Calculated properties

With DFT-PBE, we obtain for NbCoPb in F4̄3m (+4.5% (110) biaxial strain) a minimum optical phonon frequency ω_min at the Γ point (imaginary modes negative) of 141.1 cm-1.
With DFT-PBEsol, we obtain for Pb₂SbI in P3m1 a minimum optical phonon frequency ω_min at the Γ point (imaginary modes negative) of 50.07 cm-1.
Calculations on MgPb in Pmma (+1.5% (001) biaxial strain) with EAM (force field) (remark: doubtful: it relaxed to a cell whose proportions differ from the given one's by over 8%) yield a minimum optical phonon frequency ω_min at the Γ point (imaginary modes negative) of 40.05 cm-1.
With PET-OMat-S (machine-learned potential), we obtain for AuCu₂ in Fd3̄m (constrained to the MgCu₂ lattice) a minimum optical phonon frequency ω_min at the Γ point (imaginary modes negative) of 31.14 cm-1.
Calculations on beta-tin(IV) nitride with DFT-PBEsol yield a minimum optical phonon frequency ω_min at the Γ point (imaginary modes negative) of 32.15 cm-1.
With PET-MAD-S 1.6 (machine-learned potential), we obtain for ordered Sn₁.₅Ge₀.₅C in I4̄m2 a minimum optical phonon frequency ω_min at the Γ point (imaginary modes negative) of 70.77 cm-1.
With SevenNet-l3i5 (machine-learned potential), we obtain for PdNiSi₂ in P2₁/m a minimum optical phonon frequency ω_min at the Γ point (imaginary modes negative) of 93.45 cm-1.
With SevenNet-0+D3(BJ) (machine-learned potential), we obtain for Sc₂AlN₃ in I4/mmm a minimum optical phonon frequency ω_min at the Γ point (imaginary modes negative) of -99.41 cm-1.